Calculated properties

We ran transition-state theory on ωB97M-V//r2SCAN+rVV10 on the etch step (*O)3Si(OH) + HF(g) → (*O)2SiF(OH) + *OH (HF breaking the Si-O back bond) on hydroxylated α-cristobalite SiO$_{2}$(101) with 4.9 single silanols per nm² (1.63 nm² cell) (remark: r2SCAN+rVV10 missed its lab check on barriers; a higher saddle may lie on the way) and found that its base-10 logarithm of the forward rate per unoccupied site in s⁻¹, from the gas at 1 Torr, 25 °C is -10.9, its base-10 logarithm of the forward rate per unoccupied site in s⁻¹, from the gas at 1 Torr, 250 °C is -5.3, its base-10 logarithm of the forward rate per unoccupied site in s⁻¹, from the gas at 1 Torr, 600 °C is -2.3, its log10 of the kinetic constant in s⁻¹ for the adsorbed molecule passing over the barrier at 25 °C is -10.4, its log10 of the kinetic constant in s⁻¹ for the adsorbed molecule passing over the barrier at 250 °C is -0.6 and its log10 of the kinetic constant in s⁻¹ for the adsorbed molecule passing over the barrier at 600 °C is 4.6.
When the etch step (*Si)(*SiH)SiF2 + HF(g) → (*Si)SiF3 + *SiH2 (HF breaking the Si-Si chain bond; once the site has reacted with 1 HF) on H-Si(110) surface with each top Si atom singly terminated (1.25 nm² cell) is calculated with transition-state theory on HSE06-D3(BJ)//r2SCAN+rVV10 with a CCSD(T) cluster correction (remark: r2SCAN+rVV10 missed its lab check on barriers), the log10 of the forward rate per vacant site (s⁻¹) from the gas at a reactant partial pressure of 1 Torr and 25 °C is -19.4, the log10 of the forward rate per vacant site (s⁻¹) from the gas at a reactant partial pressure of 1 Torr and 250 °C is -10.0, the log10 of the forward rate per vacant site (s⁻¹) from the gas at a reactant partial pressure of 1 Torr and 600 °C is -4.9, the log base 10 of the per-second reaction rate constant of the adsorbed species at 25 °C is -13.7 and the log base 10 of the per-second reaction rate constant of the adsorbed species at 250 °C is -3.0.
We ran transition-state theory on rev-vdW-DF2//r2SCAN+rVV10 on the reaction SiH3Cl(g) → SiH2Cl* + H* (dissociative adsorption; SiH2Cl goes to the Ge atom and H to the Si atom) at neighbouring atoms of two dimers in one row (bare Si and bare Ge) on clean Si(001)-2×1 (2.36 nm² cell) (remark: r2SCAN+rVV10 missed its lab check on barriers; a state with two lone dangling bonds may have a lower, spin-polarized form) and found that its log10 of the rate in s⁻¹ per unoccupied site for gas-phase reactant at 1 Torr crossing the barrier at 400 °C is 1.0, its log10 of the rate in s⁻¹ per unoccupied site for gas-phase reactant at 1 Torr crossing the barrier at 600 °C is 1.2, its log10 of the rate in s⁻¹ per unoccupied site for gas-phase reactant at 1 Torr crossing the barrier at 800 °C is 1.4, its log10 of the rate in s⁻¹ per unoccupied site for gas-phase reactant at 1 Torr crossing the barrier at 1000 °C is 1.5, its log10[k(400 °C)/s⁻¹], starting from the adsorbed state is 8.2 and its log10[k(600 °C)/s⁻¹], starting from the adsorbed state is 9.0.